Calculated properties

When a (001) slab of strontium vanadium oxide SrVO3 (P2_1/m) (O-terminated, with Sr beneath) is calculated with r²SCAN+U, the Δz of surface O (positive away from the slab center) is -0.10 Å. When a (010) slab of barium nickel germanide BaNi2Ge (Pmmn) (Ni-terminated, with BaGe beneath) is calculated with r2SCAN meta-GGA, the Δz of surface Ni (positive away from the slab center) is -0.28 Å. We ran r2SCAN meta-GGA on a (103) slab of β-cadmium diphosphide (P4_32_12) (P-terminated, with Cd beneath) and found that its Δz of surface P (positive away from the slab center) is 0.27 Å. When a (110) slab of Heusler AlVNi2 (AlVNi2-terminated, with AlVNi2 beneath) is calculated with r2SCAN meta-GGA, the Δz of surface Ni (positive away from the slab center) is -0.16 Å, the Δz of surface V (positive away from the slab center) is -0.02 Å and the Δz of surface Al (positive away from the slab center) is 0.08 Å. When a (221) slab of Zn5Al3 intermetallic (Cmmm) (Zn5Al3-terminated, with Zn5Al3 beneath) is calculated with r2SCAN meta-GGA, the Δz of surface Al (positive away from the slab center) is -0.03 Å and the Δz of surface Zn (positive away from the slab center) is -0.01 Å. We ran r²SCAN+rVV10 on a (110) slab of potassium indium telluride KInTe2 (I4/mcm) (terminated by a half layer of K, with Te beneath) and found that its Δz of surface K (positive away from the slab center) is -0.32 Å. We ran r2SCAN meta-GGA on a (210) slab of lanthanum iridium oxide La2IrO5 (I4/m) (LaO-terminated, with IrO3 beneath) and found that its Δz of surface O (positive away from the slab center) is -0.09 Å. When a (010) slab of neptunium(III) iodide (Cmcm) (I-terminated, with 2 I beneath) is calculated with r²SCAN+rVV10, the Δz of surface I (positive away from the slab center) is 0.04 Å. We ran r²SCAN+U on a (001) slab of Tutton salt K2Ni(SO4)2·6H2O (H-terminated, with a half layer of H, OH, 2 O, KH and SO2H beneath) and found that its Δz of surface H (positive away from the slab center) is 0.01 Å. We ran r2SCAN meta-GGA on a (101) slab of CoPd2Pt2 intermetallic (I4/mmm) (terminated by a half layer of Co, with Pd beneath) and found that its Δz of surface Co (positive away from the slab center) is -0.28 Å. When a (110) slab of barium copper fluoride Ba2CuF6 (Cmce) (F-terminated, with Ba beneath) is calculated with r2SCAN meta-GGA, the Δz of surface F (positive away from the slab center) is -0.58 Å. We ran r2SCAN meta-GGA on a (112) slab of erbium platinum silicide ErPt2Si2 (P4/nmm) (PtSi-terminated, with Er2Pt2Si2 beneath) and found that its Δz of surface Si (positive away from the slab center) is -0.10 Å and its Δz of surface Pt (positive away from the slab center) is -0.29 Å. When the (001) surface of LuMoO4Br (P-1) (ending in O over Br and Mo) is calculated with r2SCAN meta-GGA, the Δz of surface O (positive away from the slab center) is -0.20 Å. When a (100) slab of YSbF8 (P2_1/m) (F-terminated, with a half layer of F and Sb beneath) is calculated with r2SCAN meta-GGA, the Δz of surface F (positive away from the slab center) is 0.03 Å. When a (11-1) slab of Bi2Te2O7 (C2/m) (BiO2-terminated, with Te beneath) is calculated with r2SCAN meta-GGA, the Δz of surface Bi (positive away from the slab center) is 0.01 Å. When a (001) slab of V6ZnAl5 intermetallic (Immm) (V2Al-terminated, with Al beneath) is calculated with r2SCAN meta-GGA, the Δz of surface V (positive away from the slab center) is -0.08 Å and the Δz of surface Al (positive away from the slab center) is 0.08 Å. We ran r2SCAN meta-GGA on the (100) surface of V5As3 (I4/mcm) (ending in V over As) and found that its Δz of surface V (positive away from the slab center) is -0.34 Å. When a (010) slab of sodium aluminum phosphide Na3AlP2 (Ibam) (Na-terminated, with P beneath) is calculated with r2SCAN meta-GGA, the Δz of surface Na (positive away from the slab center) is -0.16 Å. We ran r2SCAN meta-GGA on the (101) surface of CaMg4Au (Pmma) (ending in half a plane of Mg over Ca) and found that its Δz of surface Mg (positive away from the slab center) is -0.04 Å. When a (010) slab of strontium tin molybdenum oxide Sr2SnMoO6 (P2_1/c) (terminated by a half layer of O, with a half layer of O and Sr2SnMoO2 beneath) is calculated with r2SCAN meta-GGA, the Δz of surface O (positive away from the slab center) is -0.24 Å. We ran r2SCAN meta-GGA on a (010) slab of barium iron nitride Ba2Fe2N3 (Cmce) (terminated by a half layer of N, with Ba beneath) and found that its Δz of surface N (positive away from the slab center) is -0.31 Å. We ran r2SCAN meta-GGA on a (010) slab of lanthanum phosphide LaP7 (P2_1/c) (P-terminated, with P, P and La beneath) and found that its Δz of surface P (positive away from the slab center) is 0.52 Å. We ran r2SCAN meta-GGA on a (103) slab of ThGeSe (I4/mmm) (terminated by a half layer of Ge, with Se beneath) and found that its Δz of surface Ge (positive away from the slab center) is -0.47 Å. We ran r2SCAN meta-GGA on a (001) slab of silver mercury gallium sulfide AgHg2GaS4 (I-42m) (terminated by a half layer of Hg, with 2 S beneath) and found that its Δz of surface Hg (positive away from the slab center) is -1.19 Å.